Simulation summary

formula & space group & system & method & remark & result \\
\hline
Bi$_2$Au$_3$Na$_2$Rb & R$\bar{3}$m & substitutional Sr on the Rb site (SrRb), on 1 of 4 sublattice sites & r2SCAN meta-GGA & doubtful: the k-mesh, or the interpolation on it, may be too coarse & a-axis lattice constant 5.852 angstrom; unit-cell parameter c 22.60 angstrom; average bond length at the dopant site (18 nearest neighbors) 3.954 angstrom; change in cell volume per atom -4.199 % \\
Na$_3$BrI$_2$ & Immm & - & HSE06 hybrid DFT & - & a-axis lattice constant 4.464 angstrom; lattice parameter b 6.351 angstrom; unit-cell parameter c 13.45 angstrom; volumetric mass density 3.509 g cm⁻³; average nearest-neighbor distance ⟨d$_{NN}$⟩ 3.106 angstrom; separation of the closest pair of atoms 3.038 angstrom \\